Calculated properties

Formula, Symmetry, System, measured, Method, Remark, Bulk modulus B_0 [GPa]
ordered CuGa0.5In0.5O2, P-3m1, -, -, SevenNet-0 (machine-learned potential), -, 138
Hf3GeO8, R-3, -, -, PBEsol, -, 258
PbSn3O8, Cmmm, -, -, PBE, -, 153
ordered PbTe0.5S0.5, R-3m, -, -, PET-OMat-S (machine-learned potential), -, 40
PdNi3Si4, Pm, -, -, PET-OMat-S (machine-learned potential), -, 158
Li3In, Fm-3m, -, -, PBEsol, -, 27
barium selenide, Fm-3m, on the lattice of BaTe, "unstrained BaSe (NaCl type, Fm-3m): bulk modulus 36 GPa (mean cation polyhedral modulus, equals crystal's by symmetry)", PBE, -, 15
ruthenium, Fm-3m, -, "Ru (P63/mmc): bulk modulus 320.8 GPa (298 K, isothermal)", r2SCAN, -, 333
MnCoB, Pnma, -, -, PET-OMat-S (machine-learned potential), not the ground state, 210
Tl2As2TiS6, P-3, -, -, PBE, -, 27
V4AlSe8, F-43m, -, -, SevenNet-0 (machine-learned potential), -, 54
Cu3In2ScO6, C2/m, -, -, MACE-MPA-0 (machine-learned potential), -, 115
Li2AuSn, F-43m, -, -, PET-MAD-S 1.6 (machine-learned potential), -, 62
Mg5ZnS6, Cmmm, -, -, MACE-MPA-0 (machine-learned potential), -, 72
In2GeSiO7, Cm, -, -, MACE-MPA-0 (machine-learned potential), -, 129
InB5N3As3, Cm, -, -, GFN1-xTB (tight binding), -, 126